DFT results

| Crystal | Space group | System | Method | Remark | Defect formation enthalpy ΔHf [eV] |
|---|---|---|---|---|---|
| In₇GaP₄As₄ | Pmm2 | neutral Va_In (site 2 of 4), 32-atom supercell, referenced to the pure elements | MACE-MPA-0 (machine-learned potential) | - | 2.30 |
| Zr₃Nb₅C₄N₄ | P1 | neutral C_N (site 2 of 4), 32-atom supercell, referenced to the pure elements | r²SCAN+SOC | doubtful: it includes the strain energy of another functional's geometry | 1.81 |
| LaY₃O₆ | R3 | neutral Va_Y (site 3 of 3), 70-atom supercell, referenced to the pure elements | DFT-r2SCAN | - | 13.89 |
| Ga₂AlBAs₄ | Cm | neutral Al_B, 48-atom supercell, referenced to the pure elements | DFT (LDA) | doubtful: it includes the strain energy of another functional's geometry | -2.03 |
| Y₃Sc₅N₈ | P2/m | neutral Sc_Y (site 3 of 3), 32-atom supercell, referenced to the pure elements | DFT-r2SCAN | - | -0.51 |
| SrRhF₆ | R3̄m | neutral Va_F, 24-atom supercell, referenced to the pure elements | DFT (LDA) | doubtful: it includes the strain energy of another functional's geometry | 3.46 |
| ScPt₂Sn | P6₃/mmc | neutral Scᵢ, 32-atom supercell, referenced to the pure elements | MACE-MPA-0 (machine-learned potential) | - | -0.23 |
| Hf₂Zr₂MoC₅ | R3m | neutral Va_C (site 1 of 5), 30-atom supercell, referenced to the pure elements | PET-OMAD-S (machine-learned potential) | - | 1.13 |
| GaAl₃P₂As₂ | P4̄m2 | neutral Va_Al (next to 2 As and 2 P), 32-atom supercell, referenced to the pure elements | DFT-HSE06 | doubtful: it includes the strain energy of another functional's geometry | 5.40 |
| Ge₃Si₇ | I4̄m2 | neutral Va_Si (site 4 of 4), supercell of 50 atoms, under silicon-rich conditions | DFT-HSE06 | doubtful: it includes the strain energy of another functional's geometry | 3.28 |
| MgMnPd₁₄ | P4/mmm | neutral Va_Pd (site 4 of 5), 32-atom supercell, referenced to the pure elements | MACE-MPA-0 (machine-learned potential) | - | 1.32 |
| Mg₃Cd₃S₂Se₄ | P3m1 | neutral Cd_Mg (next to 3 S and 1 Se), 36-atom supercell, referenced to the pure elements | rMS-RPBEl | doubtful: it includes the strain energy of another functional's geometry | 1.64 |
| FrTl₂F₇ | Cmmm | neutral Hᵢ, 30-atom supercell, referenced to the pure elements | DFT-HSE06 | doubtful: it includes the strain energy of another functional's geometry | 2.44 |
| AlB₂P₃ | Pmm2 | neutral Va_B (site 3 of 3), 48-atom supercell, referenced to the pure elements | DFT-PBEsol | - | 1.92 |
| K₂CaSnO₄ | P2/m | neutral K_Ca, 32-atom supercell, referenced to the pure elements | DFT-r2SCAN | - | 5.94 |
| CoAlSi | P2₁/m | neutral Si_Co, 36-atom supercell, referenced to the pure elements | DFT-r2SCAN | - | 2.20 |
| La₃RhAg₂In₃ | P31m | neutral In_Ag, 27-atom supercell, referenced to the pure elements | r²SCAN+SOC | doubtful: it includes the strain energy of another functional's geometry | -0.53 |
| TaNbMoP3 | Amm2 | neutral Ta-on-Mo antisite, 30-atom cell, from the pure elements | DFT-r2SCAN | - | -0.54 |
| In₇PAs₄Sb₂ | R3m | neutral Va_As (site 3 of 4), 42-atom supercell, referenced to the pure elements | DFT (LDA) | doubtful: it includes the strain energy of another functional's geometry | 2.31 |
| Zn₄STe₃ | R3m | neutral Zn_Te (site 3 of 3), 32-atom supercell, referenced to the pure elements | rev-vdW-DF2 | doubtful: it includes the strain energy of another functional's geometry | 2.93 |
| HgZn₃S₃Se | R3m | neutral Se_S (site 5 of 6), 48-atom supercell, referenced to the pure elements | DFT-HSE06 | - | 0.16 |
| Ta₃Cu₂ | I4/mmm | neutral Va_Ta (14-fold site), supercell of 25 atoms, under copper-rich conditions | SG4 | doubtful: it includes the strain energy of another functional's geometry | 3.30 |
| NbW2MoSe8 | Cm | neutral Nb-on-W antisite (site 2 of 2), 24-atom cell, from the pure elements | r²SCAN+SOC | doubtful: it includes the strain energy of another functional's geometry | -1.11 |
| Fe₅Pt₆Ni | Cmmm | neutral Va_Fe (site 1 of 3), 36-atom supercell, referenced to the pure elements | r²SCAN+rVV10 | doubtful: it includes the strain energy of another functional's geometry | 1.98 |